2H-LiTaS₂ (P6₃/mmc) was studied in r²SCAN, where its bulk modulus K equals 92 GPa. Within HSE06, Ca₃Mn₂P₄ (C2/m) is found to have a theoretical direct band gap of 0.30 eV. TeS4O14 (P21/c) was studied in r²SCAN+rVV10, where its magnetic moment per atom equals 0.00 μB per atom. Within r²SCAN, MgIn2P12N22 (Pm) is found to have a density ρ of 3.19 g cm⁻³, a decomposition energy (negative if stable) of 36 meV atom⁻¹ and a cohesive energy E_c of 4.64 eV atom⁻¹.